Q: What does DFT (r2SCAN) give for LaAu<sub>3</sub>Sn<sub>2</sub> intermetallic (space group Immm, #71)?
A: The incompressibility is 79 GPa.

Task: estimate the DFT (r2SCAN) result for DyCdIn (space group P-62m).
Answer: incompressibility 68 GPa

Task: estimate the r²SCAN+rVV10 result for spinel MgSc2Se4 (space group Fd-3m).
Answer: incompressibility 65 GPa

Task: estimate the DFT (r2SCAN) result for CaZr2Ir2 (space group I4/mmm).
Answer: incompressibility 96 GPa

Task: estimate the r²SCAN+U result for NaMnSi2O6 (space group C2/c).
Answer: incompressibility 129 GPa

Q: What does r²SCAN+rVV10 give for HgTi<sub>6</sub>N<sub>4</sub> (mercury titanium nitride) (space group Cmcm, #63)?
A: The incompressibility is 217 GPa.

Q: What does r²SCAN+rVV10 give for In<sub>4</sub>CdSb<sub>4</sub>S (space group Cm, #8)?
A: The incompressibility is 47 GPa.

Q: What does DFT (r2SCAN) give for Mn<sub>3</sub>CrS<sub>6</sub> (manganese chromium sulfide) (space group R-3, #148)?
A: The incompressibility is 62 GPa.

Task: estimate the DFT (r2SCAN) result for Ti<sub>2</sub>TaGe<sub>2</sub> (titanium tantalum germanide) (space group P4/mbm, #127).
Answer: incompressibility 163 GPa

Task: estimate the DFT (r2SCAN) result for Y<sub>2</sub>AuGa<sub>3</sub> intermetallic (space group P3m1, #156).
Answer: incompressibility 86 GPa

Task: estimate the DFT (r2SCAN) result for Pa<sub>2</sub>PtAl<sub>3</sub> intermetallic (space group P6<sub>3</sub>/mmc, #194).
Answer: incompressibility 127 GPa

Q: What does DFT (r2SCAN) give for Al<sub>4</sub>CdSb<sub>4</sub>S (space group R3m, #160)?
A: The incompressibility is 55 GPa.